Calculated properties

Crystal, System, Functional, Remark, Result
"germanium dangling bond with two Si back-bonds and one Ge back-bond near the SiO2/Si0.5Ge0.5(001) interface, Si0.5Ge0.5 relaxed", "0.5 Å into the Si0.5Ge0.5 from interface 2, total charge 0, reaction: Ge-H → bare Ge + H on a nearby anion", RPBE, one path at one site in one model; the same calculation in HSE06 missed its lab check, forward reaction barrier 1.74 eV
Ga dangling bond (back-bonds to two As and one O) near Al2O3 on In0.5Ga0.5As(001) with a cation-terminated surface, "0.5 Å into the In0.5Ga0.5As from interface 2, the lower cation-terminated (001) face of In0.5Ga0.5As against Al2O3, total charge -1, reaction: Ga-H + H in a bond of the channel → bare Ga + H2", r²SCAN, one path at one site in one model; the bonds that change differ from those named; not checked against measurements, "forward reaction barrier 0.70 eV; E_a,rev 0.59 eV; ΔE_rxn 0.10 eV"